DFT results

β-Si3N4, germanium dopant on a silicon site, spin state with total moment 0 μB for defect charge 0 and 1 μB for defect charge -1 / r2SCAN (remark: one charge is never the lowest (negative U); from an extrapolated curve; such barriers missed their lab check, and real ones can be far lower) / electron capture barrier Eb (classical, CCD, initial charge state q = 0) 0.30 eV / electron capture barrier from Marcus theory (initial charge state 0) 0.32 eV / Marcus barrier height for hole trapping at the defect with charge -1 2.24 eV
rhombohedral-stacked WSe2 bilayer in the AbA BcB configuration, anion sites in capitals, lowest plane first, at a biaxial strain of -1% / optB86b-vdW (remark: not checked against measurements; sensitive to the choice of valence shells) / spacing of the atomic planes bounding the van der Waals gap 3.215 Å
regular Si-O bond near the interface of SiO2 on Si0.75Ge0.25(001) strained to Si, 0.6 Å into the Si0.75Ge0.25 from interface 1, total charge 0, reaction: Si-O + H2O → Si-OH + H-O / RPBE (remark: one path at one site in one model; the products have a lower arrangement; not checked against measurements) / final-state energy relative to the isolated neutral site and gas-phase H2O 2.11 eV
InGaZnO4 (amorphous, low density, 5.24 g/cm³), In atom (bonded to 6 O; 3.94 Å from the defect) at an O vacancy (charge 0; the missing O was bonded to 2 In and 1 Ga; nearest metals In at 2.4 Å, In at 2.5 Å, Ga at 3.1 Å, Ga at 3.4 Å and In at 3.5 Å) / r2SCAN (remark: such values missed their lab check, which had only other elements; a learned potential made the glass) / quadrupole coupling constant C_Q of ¹¹⁵In 144 MHz / quadrupolar asymmetry parameter ηQ 0.89
the gas-phase dissociation SiEt2Cl2 → SiEt2Cl + Cl / CCSD(T)//ωB97X-D3(BJ) (remark: not checked against measurements) / bond dissociation energy at 0 K 4.95 eV
CCHCHCHCCHCHC adsorbed on Rh(111) / optB88-vdW//rev-vdW-DF2 (remark: the same calculation in rev-vdW-DF2 missed its lab check) / ΔE_form (ref. CH4(g) and H2(g)) 7.66 eV
zinc-blende InP (F-43m), phosphorus vacancy, spin state with total moment 1 μB for defect charge 0 and 0 μB for defect charge -1 / r2SCAN (remark: one charge is never the lowest (negative U); such values missed their lab check) / Franck–Condon energy EFC in final charge state 0, from the ground-state geometry of initial charge state -1 0.30 eV / Huang–Rhys factor S for relaxation in charge state 0 from the geometry of charge state -1 33 / ħω_eff, charge state q = 0, along the 0/-1 configuration coordinate 8 meV / Franck–Condon energy EFC in final charge state -1, from the ground-state geometry of initial charge state 0 0.39 eV / Huang–Rhys factor S for relaxation in charge state -1 from the geometry of charge state 0 32 / ħω_eff, charge state q = -1, along the 0/-1 configuration coordinate 12 meV
bare CuO(111), ligand transfer O* + NbF5 → O-NbF4* + F*, which hands F to a top Cu atom (originally bonded to 3 O), 1.39 nm² cell / r²SCAN+rVV10 (remark: r2SCAN+rVV10 distorts this crystal's cell) / TS Bader partial charge on the reacting Cu atom 1.12 e / TS Bader partial charge on the reacting O atom -1.15 e / TS Bader partial charge on the reacting Nb atom 3.03 e / TS Bader partial charge on the reacting F atom -0.72 e
a-HfO2 (6.7 OH/nm²), reaction [C6H6N]* + Ru(tmm)(CO)3 → [C6H6N]Ru(tmm)(CO)2* + CO (Ru(tmm)(CO)3 = tricarbonyl(trimethylenemethane)ruthenium) at a full inhibitor layer of aniline (bound by aniline + OH* → C6H6N* + H2O; 4.2 per nm²), less one molecule per cell,, simulation cell cross-section 1.19 nm² / ωB97M-V//r²SCAN+rVV10 (remark: not checked against measurements; one patch of a glass that a learned potential made) / ΔE, separated reactants → adsorbed products 0.77 eV / reaction energy from the separated reactants to the separated products 0.91 eV
self-localized holes in the peroxide configuration (q = +2) in an amorphous Ga-Zn-O network with 1 Ga to every 2 Zn, within a few Å of an O site at EV, original Zn–O bond distances 1.86/1.87/1.87 Å, EF = EC, relative to the defect-free film / HSE06 (relaxed in HSE06) (remark: a learned potential made the glass; not checked against measurements, and a related check on crystals missed; one site in one model; the holes would rather be in the valence band) / E_f (q = +2) 4.92 eV
vapor-phase elimination of atomic F from SnHF2 to give SnHF / PBE0-D3(BJ)//ωB97X-D3(BJ) (remark: not checked against measurements) / bond dissociation energy at 0 K 3.47 eV
fcc Cu(111) / 1 atomic plane of hcp Ru(0001) / fcc Cu(111) junction, layers named in order from the bottom, domain matching 13:12:13 in surface cells, strain within 1.8%, close-packed rows offset in azimuth by 16° then 16° relative to the preceding layer, two leads crystallographically aligned / r2SCAN (remark: an idealized interface; a layer is distorted or partly rebuilt; a lower structure may exist) / out-of-plane separation Δz between adjacent Ru and lower Cu layers 2.18 Å / minimum interatomic distance d_min(Cu–Ru) across the Cu(bottom)/Ru interface 2.57 Å
am-Ga2O3, Ga atom (bonded to 4 O; 3.67 Å from the defect) at interstitial H (charge -1; as a hydroxyl; nearest metals Ga at 2.4 Å, Ga at 2.4 Å, Ga at 2.8 Å, Ga at 3.0 Å and Ga at 3.3 Å) / r2SCAN (remark: not checked against measurements; a learned potential made the glass; metals trap two of the electrons, and in HSE06 such forms are almost never as stable as charge +1; includes a lasting rearrangement of the glass; without the cell's charged background, about 0.2 eV higher per unit of positive charge; with the core hole its sign may differ) / initial-state Ga 1s binding energy relative to the average for gallium in the defect-free film 0.11 eV / ΔEB(Ga 1s, initial state) with respect to the same site in the defect-free cell 0.17 eV
MoP (P-6m2), freestanding 0.83-nm-diameter nanowire oriented along the [2-1-10] direction, 12 atoms per unit cell, composition Mo6P6, T = 300 K, transport along the wire axis / PBEsol on rescaled r²SCAN geometries (remark: not checked against measurements; functionals differ widely on its moments) / Sharvin conductance 4.39 G₀ / Sharvin conductance per unit area 0.644 ×10¹⁵ S/m² / ratio of ballistic conductance per cross-sectional area to that of the bulk 1.03 / fraction of bulk conductivity at the same constant scattering time 0.555 / majority-spin ballistic conductance fraction G_maj/(G_maj + G_min) 53 %
outward transport of hydrogen atoms at the TaSi2 (10-12) facet terminated by silicon, 1.0 at./nm² of H, subsurface-to-surface migration between the most stable sites, starting depth up to 2.15 Å / rev-vdW-DF2 (remark: not checked against measurements) / overall barrier height excluding zero-point energy 0.14 eV / zero-point energy correction to the barrier -0.05 eV / pre-exponential factor at 300 °C 1.1e+13 s⁻¹
wurtzite Al0.75Sc0.25N with B on 2.08% of the cation sites, stress-free, one quasi-random Al35Sc12BN48 cell / r2SCAN (remark: the same calculation in r2SCAN+rVV10 missed its lab check) / k_t² 15.0 %
a-In-Zn-O (cation ratio In:Zn = 1:2), O atom (bonded to 1 In and 3 Zn; 2.99 Å from the defect) at an O vacancy holding one H (charge -1; as H on metal; the missing O was bonded to 4 In; nearest metals In at 1.9 Å, In at 2.2 Å, In at 2.3 Å, In at 2.7 Å and Zn at 2.9 Å) / r2SCAN (remark: such values missed their lab check; a learned potential made the glass; it may ionize in a larger cell; metals trap two of the electrons, and in HSE06 such forms are almost never as stable as charge +1) / ¹⁷O quadrupole coupling constant (C_Q) -3.14 MHz / quadrupolar asymmetry parameter ηQ 0.63
α-quartz GeO2 (P3121), F on O's site, charge 0, spin 1/2, about C1 symmetry, nucleus: O with 2 Ge at 1.74 to 1.78 Å, 1.78 Å from the atom with the most spin / HSE06 (remark: this charge is never the stable one) / p-projected spin magnetization within the atom's PAW sphere 0.093 electrons
methyl-terminated OSG (SiCOH) with Me/Si ≈ 0.67 (Si27C18O45H54 cell), one Cl2 molecule / transition-state theory on r²SCAN+rVV10 (remark: not checked against measurements; the glass is a bond-switching model; for the intact gas, which may also react with the glass; uncertain by an order of magnitude or more; a real film may be far more permeable; in some cells a lower path may be missing, or the top is approximate, as no saddle converged, or what the saddle joins is unconfirmed) / log₁₀[P/(mol m⁻¹ s⁻¹ Pa⁻¹)] for the dilute gas at 200 °C, 5-cell median -19.5 / log₁₀[P/(mol m⁻¹ s⁻¹ Pa⁻¹)] for the dilute gas at 400 °C, 5-cell median -18.2
isolated neutral Ba–Os atom pair, different orbitals for different spins, lowest state found / scalar-relativistic LDA (remark: unlike r2SCAN's) / net number of unpaired electrons at 0.8 Å 2
gas-phase reaction [BH2(OH)]2 → 2 BH2(OH) / PBE0-D3(BJ) (remark: not checked against measurements) / 298 K dissociation enthalpy 38.7 kJ/mol / reaction entropy at a temperature of 298 K and a pressure of 1 bar 182 J/(mol K)
amorphous organosilicate dielectric (SiCOH) averaging 0.33 methyl groups per silicon atom (simulated as Si30C10O55H30), one NO molecule, lowest-energy site in one cell, centered 2.2 Å from the nearest atom of the pristine glass, shortest contact O–H 2.57 Å / r²SCAN on r²SCAN+rVV10 geometries (remark: not checked against measurements; the glass is a bond-switching model; the search can miss sites where the gas takes an electron or reacts; a lower site may be missing) / binding energy of the dissolved species in the host (free gas as zero, negative if bound) -0.07 eV
α-cristobalite SiO2(101) with 4.9 × 10^14 cm⁻² single silanols, after adsorbing 0.6 × 10^14 cm⁻² HCl, 1.63 nm^2 surface supercell / r²SCAN+rVV10 / number of cleaved back bonds in the supercell 0.0
gaseous MnOF2⁻, quintet, anion of: difluorooxomanganese / ωB97X-D3(BJ) / q_Hirshfeld(Mn) 0.34 e / q_Hirshfeld(O) -0.53 e / Hirshfeld net atomic charge on each fluorine -0.41 e / unpaired spin population on manganese from Hirshfeld analysis 3.93 / unpaired spin population on oxygen from Hirshfeld analysis -0.13 / Hirshfeld atomic spin population of each F 0.10
gaseous Hf(OOSi(OSiH3)3)Cl3 / ωB97X-D3(BJ) / dipole moment μ 5.13 D
Li2Ga (Cmcm), relaxed using the r2SCAN functional, c the shortest axis and b the longest / PBEsol + Boltzmann transport with a constant mean free path (remark: not checked against measurements) / transverse orbital magnetoresistance ratio averaged over three axes for field times mean free path of 100 T nm 1.3 % / transverse orbital magnetoresistance ratio averaged over three axes for field times mean free path of 1000 T nm 24 % / longitudinal orbital MR (three-axis average, field × mean free path = 100 T nm) 0.26 % / longitudinal orbital MR (three-axis average, field × mean free path = 1000 T nm) 7.7 %
hydrogenated amorphous carbon (a-C:H, 36 at.% H, C96H54 cell), reaction C=C + HF → C(F)-CH of one molecule with one C=C bond, at one 1.35 Å bond picked for a low transition state, with the attacked C bonded to 3 C, and the double bond's other C to 3 C at angles of 109° and 115° to the bond / r²SCAN+rVV10 (remark: the glass is a bond-switching model) / ZPE correction to the energy of the unreacted molecule next to the bond (relative to the free gas and bare glass) 0.06 eV / zero-point energy (ZPE) contribution to the transition state energy, referenced to the isolated molecule and the empty glass 0.05 eV / zero-point vibrational energy correction to the reaction energy (isolated molecule and bare glass as reactants) 0.13 eV
polar orthorhombic (Pca21) ZrO2 with Ba on 3.12% of the cation sites and compensating vacancies on 1.56% of the O sites, (001) growth plane, +1% biaxial strain, disorder represented by a single quasi-random Zr31BaO63 supercell / HSE06 on r²SCAN+rVV10 geometries (remark: not checked against measurements) / calculated band gap Eg (counting any defect levels) 5.23 eV
gas-phase reaction YEtCl2 → YCl2 + Et / ωB97M-V//PBE0-D3(BJ) (remark: not checked against measurements) / enthalpy of bond dissociation at 298 K 278.5 kJ/mol / ΔrG (298 K, 1 bar) 228 kJ/mol / ΔrG (500 K, 1 bar) 191 kJ/mol / ΔrG (700 K, 1 bar) 155 kJ/mol
hydrogenated amorphous silicon-carbon alloy (a-SiC:H) with 42 at.% H (model composition Si40C44H60), reaction Si-CH3 + H2 → Si-H + CH4 of one molecule with one Si-CH3 bond, attack at Si in 4-fold C coordination, breaking a typical 1.86 Å bond to C, which has 3 H and 1 Si nearest neighbors and bond angles of 107°, 113° and 114° with that bond / r²SCAN+rVV10 (remark: this method missed its lab check on reaction energies; the glass is a bond-switching model) / ΔGr (byproduct removed to the gas phase, T = 25 °C, pi = 1 bar for every gas) -0.16 eV / ΔGr (byproduct removed to the gas phase, T = 400 °C, pi = 1 bar for every gas) -0.22 eV / ΔGr (byproduct removed to the gas phase, T = 900 °C, pi = 1 bar for every gas) -0.23 eV
gaseous AlHFCl, name: chlorofluorohydridoaluminium / r²SCAN-D4//ωB97X-D3(BJ) / adiabatic ionization energy 11.17 eV
4H-SiC (P6_3mc), pair made of an arsenic dopant on a silicon site and a carbon vacancy, most stable configuration of each charge state / HSE06 (remark: not checked against measurements) / ε(0/-1) − E_VBM at ΔV/V = -1.5% (hydrostatic) 2.421 eV / ε(0/-1) − E_VBM at ΔV/V = +1.5% (hydrostatic) 2.426 eV / ε(0/-1) − E_VBM for the lowest-energy orientation under [100] uniaxial stress at -1% strain 2.378 eV / ε(0/-1) − E_VBM for the lowest-energy orientation under [100] uniaxial stress at +1% strain 2.352 eV